First-principles data

formula, symmetry, case, measured, theory, remark, calculated band gap [eV]
orthorhombic ordered Zr0.5Ti0.25Hf0.25O2, #21, -, -, evGW0@r2SCAN, -, 5.4
hexagonal Mg2ZnS3, #193, at the lattice parameters of Mg2ZnSe3, -, HSE06, -, 3.0
rhombohedral RbIBr2, #166, at the lattice parameters of CsIBr2, -, HSE06, -, 3.0
NaTe, R3m, -, -, evGW0@r2SCAN, -, 1.7
hexagonal WRuSi2, #187, -, -, LDA, -, 0.0
rhombohedral ordered Ba0.5Ca0.5F, #166, +1.6% [11-20] uniaxial strain, -, HSE06, -, 0.0
ScAgSe2, P3m1, on the lattice of ScAgS2, -, TPSSh, -, 1.5
CuGe2Bi3, Imm2, -, -, HSE06, -, 0.0
rhombohedral ordered BaSe0.5Te0.5, #166, at the lattice parameters of Pb2SeTe, -, r2SCANh, -, 1.9
monoclinic In2SiGeO7, #4, -, -, LMBJ, -, 4.9
hexagonal Mo2Ru3Ni, #187, sheared by +4.5% between the [11-20] and [1-100] axes, -, r²SCAN, -, 0.0
InGa2P3, I-4m2, -1.5% biaxial strain in the (001) plane, -, HSE06, -, 2.1
rhombohedral ordered In0.25Ga0.25Al0.5N, #160, (0001) plane strained biaxially by -3.6%, -, HSE06, -, 2.0
L12 TiIr3, #221, under 20 GPa pressure, -, LDA, -, 0.0
tetragonal Ti3In, #139, -, -, r2SCAN+D3(BJ)-ATM, -, 0.0
orthorhombic Hf2SnNbO8, #35, -, -, PBEsol, -, 0.0
orthorhombic Cu2SnTe3, #44, (001) plane strained biaxially by +0.8%, -, HSE12s, doubtful, 0.3
MgZnPoTe, Cc, -, -, r²SCAN, -, 1.6
NaLiSeO4, I-4, -, -, HSE06, -, 6.2
rhombohedral Pb2SnI6, #166, -, -, HSE06, -, 2.6
trigonal Zn6SeS5, #157, -, -, HSE06, -, 3.3
cubic MgTiIrZn, #216, -, -, PBEsol+DMFT, -, 0.0
tetragonal V2Cr3, #139, (110) plane strained biaxially by -0.5%, -, HSE06, -, 0.0
rhombohedral Ca3La4O9, #155, -, -, HSE06, -, 4.8
Zn3AlO4, I-42m, -, -, HSE06, -, 0.0
Sn3Pb3Si2, P3m1, "+1% biaxial strain in the (0001) plane, other dimensions held", -, PBEsol, -, 0.0
Pb5S2Se2Te, R3m, -, -, r2SCAN+rVV10, -, 0.6
tetragonal ZrTaSi, #129, -, -, GAM, -, 0.0
YSi2, P6/mmm, -0.8% uniaxial strain along [0001], "unstrained YSi2 (phase not stated): band gap = 0 eV (metallic, no gap)", HSE06, -, 0.0
YAlC, Cmcm, -, -, OFR2, -, 0.0
rhombohedral As2S2Se, #160, -, "As2S2Se (amorphous): optical gap = 1.79 eV (298 K, glass; edge at 15% transmission, 0.178 cm thick (absorption about 8 cm-1), optical transmission)", rev-vdW-DF2, -, 0.6
cubic ScIr2In, #225, -, -, HISS, -, 0.0